Simulation summary

At the rev-vdW-DF2//r²SCAN+rVV10 level, the reaction MoOCl4 → MoOCl3* + Cl* (with one of the surface's O pulled off it and onto the Mo in the product's settled form) on amorphous HfO2 with 6.7 F per nm² (1.19 nm² cell) (remark: not checked against measurements; one patch of a glass that a learned potential made; the slab has a lower form) shows a reaction energy (from the separated reactants to the adsorbed products, with the surface annealed) of -1.53 eV.
At the r²SCAN+rVV10 level, W(CO)6 adsorbed on a full inhibitor layer of aniline (bound by aniline → C6H6N* + ½ H2; 4.5 per nm²) on clean TiN(100) surface (lateral cell area: 1.78 nm²) (remark: its electronic state is in doubt) shows a shortest distance from the molecule's C to an inhibitor's H of 2.56 Å, a height of the precursor's W above the undisturbed layer's top heavy atom of 3.9 Å and a net Bader charge of the adsorbed molecule of -0.02 e.
At the transition-state theory on optB88-vdW//r²SCAN+rVV10 level, the reaction [C2H3O2]* + CoCp(CO)2 → [C2H3O2]Co(C5H5)(CO)* + CO (CoCp(CO)2 = dicarbonyl(cyclopentadienyl)cobalt) at a full inhibitor layer of acetic acid (bound by AcOH + OH* → C2H3O2* + H2O; 3.4 per nm²) on amorphous SiO2 with 4.1 OH per 100 Å² of surface (10 Pa gas pressure, 1.45 nm² cell) (remark: not checked against measurements; an unconfirmed saddle; one patch of a glass that a learned potential made; the slab has a lower form; with estimated vibrations) shows a log10 of the net rate per site in s⁻¹, ignoring competing reactions (150 °C) of -14.7, a log10 of the net rate per site in s⁻¹, ignoring competing reactions (250 °C) of -11.6 and a log10 of the net rate per site in s⁻¹, ignoring competing reactions (350 °C) of -9.6.
At the transition-state theory on rev-vdW-DF2//r²SCAN+rVV10 level, the reaction [C4H10O3Si]H* + RuO4 → [C4H10O3Si]ORuO2(OH)* at a full inhibitor layer of butyltrihydroxysilane (bound by Si(nBu)(OH)3 → SiC4H11O3* + ½ H2; 5.1 per nm²) on clean (0001) facet of Ru (10 Pa gas pressure, 1.57 nm² cell) (remark: not checked against measurements; the adsorbed precursor is ionized, so this holds only at about one per cell; with estimated vibrations) shows a log10 of the rate constant of the reaction from the adsorbed state in s⁻¹ (250 °C) of -1.8.